{"formula": "reaction Ir(MeCp)(chd)* → Ir(cyclo[CH2CHCHCHCHCH])(MeCp)* + H* on Ir(111) precovered with 1.2 (MeCp) per nm²", "case": "1.61 nm² cell, chd: 1,3-cyclohexadiene", "xc": "RPBE//rev-vdW-DF2", "remark": "it binds differently on the clean surface", "ΔΔE_TS (covered − clean, each vs. gas phase) [eV]": 0.83}
{"formula": "reaction of adsorbed N2H4 with adsorbed Cl to give adsorbed NH2NH and adsorbed HCl on Mo(110) pre-covered with 8.9 Cl atoms per nm²", "case": "cell cross-section 1.12 nm^2", "xc": "r²SCAN+rVV10//rev-vdW-DF2", "remark": "the same calculation in rev-vdW-DF2 missed its lab check on clean surfaces' barriers; the barrier may be too high, as the path starts above the reactants' lowest state; the layer rearranges into a higher form than its reference, and a lower one may exist; it binds differently on the clean surface; the clean surface's value is doubtful", "ΔΔE_TS (covered − clean, each vs. gas phase) [eV]": 1.51}